With HISS, we obtain for MnGaSn [I4mm, No. 107] (+1.5% biaxial (001) strain at constant perpendicular cell length) a density of states within about 0.4 eV of the Fermi energy of 0.369 states/eV per atom and a largest local spin magnetic moment μ_spin of 4.623 μ_B. Calculations on Zr4NiCo [I422, No. 97] with GGA-PBEsol yield a density of states within about 0.4 eV of the Fermi energy of 1.171 states/eV per atom and an ω_max(Γ) of the simulation cell of 216.7 cm-1. With r²SCAN, we obtain for TaPt5 [P2/m, No. 10] a density of states within about 0.4 eV of the Fermi energy of 0.681 states/eV per atom. Calculations on Ru3HgSiGe [I4/mmm, No. 139] with BEEF-vdW yield a density of states within about 0.4 eV of the Fermi energy of 0.703 states/eV per atom. Calculations on CaF2-type CoSi2 with r²SCAN (remark: doubtful) yield a density of states within about 0.4 eV of the Fermi energy of 0.299 states/eV per atom. Calculations on AgZn2Al3 [P2/m, No. 10] with AM05 yield a density of states within about 0.4 eV of the Fermi energy of 0.314 states/eV per atom. Calculations on Hf2Zr2Se5Te3 [Pm, No. 6] with vdW-DF-cx yield a density of states within about 0.4 eV of the Fermi energy of 0.212 states/eV per atom. Calculations on TaMo3S4Se4 [P3m1, No. 156] with GFN1-xTB (tight binding) (remark: doubtful: it relaxed to a cell whose proportions differ from the given one's by over 8%) yield a density of states within about 0.4 eV of the Fermi energy of 0.306 states/eV per atom. Calculations on TiVRhPt [Pmmm, No. 47] with GAM yield a density of states within about 0.4 eV of the Fermi energy of 1.197 states/eV per atom and an alloy formation enthalpy from the P4/mmm parent compounds V2RhPt and Ti2RhPt of 22.79 meV/atom. With r2SCAN+SOC, we obtain for Rh3Pt3Au2Zn4 [I4/mmm] a density of states within about 0.4 eV of the Fermi energy of 0.653 states/eV per atom. With GGA-PBEsol, we obtain for SnPb5Si4Ge2 [Cm, No. 8] a density of states within about 0.4 eV of the Fermi energy of 0.116 states/eV per atom, an ω_max(Γ) of the simulation cell of 358.1 cm-1 and an alloy formation enthalpy from the Imm2 parent compounds Sn3Si2Ge and Pb3Si2Ge of 10.91 meV/atom. Calculations on Ti2WNi [Immm, No. 71] with GGA-PBEsol yield a density of states within about 0.4 eV of the Fermi energy of 0.682 states/eV per atom.